r2SCAN predicts that interstitial hydrogen in zinc blende cadmium telluride (charge -1) has a mean Bader charge per atom for 2 Cd atoms lying 2.0 Å from the defect center of 0.66 e, a mean Bader charge per atom for 2 Cd atoms lying 3.0 Å from the defect center of 0.62 e, a Te Bader charge (one atom, 3.3 Å from the defect center) of -0.63 e, a mean Bader charge per atom for 4 Te atoms lying 3.4 Å from the defect center of -0.59 e, a Te Bader charge (one atom, 3.5 Å from the defect center) of -0.59 e and a mean Bader charge per atom for 2 Te atoms lying 5.3 Å from the defect center of -0.58 e. r2SCAN gives interstitial Cd in Ta5N6 (space group P63/mcm) a Cd Bader charge of 1.17 e, a local magnetic moment on Cd of 0 μ_B, a defect relaxation volume of 11.7 Å³ and a shortest Cd-N interatomic distance of 2.24 Å. r2SCAN gives cadmium diffusing interstitially in tungsten mononitride (space group Pm-3m) a Bader charge of Cd in the lowest-energy configuration of 0.85 e, a Cd magnetic moment in the lowest-energy configuration of 0 μ_B, a relaxation volume Ω_rel of the lowest-energy state of 13.3 Å³ and a shortest Cd-N distance in the lowest-energy state of 2.16 Å.